Computed values

Zr3Si3N8 (R3, rhombohedral), neutral vacancy on the nitrogen sublattice (V_N) (next to 1 Si), 28-atom cell, from the pure elements
functional: DFT-PBE
remark: doubtful: it includes the strain energy of another functional's geometry
formation enthalpy: 3.1 eV

wurtzite AlP, (11-20)-oriented surface, 9.7 Å film
functional: PBE+D3
conduction band minimum below the vacuum level: 3.8 eV